Calculated properties

Within r2SCAN meta-GGA, Li5Pd4Zn2Ga7 (space group P-3m1) is found to have a volume of 14 Å³/atom.
monoclinic Ge1 Ru2 Se2 Sn1 (space group Pm) was studied in r2SCAN+rVV10, where its volume equals 18 Å³/atom.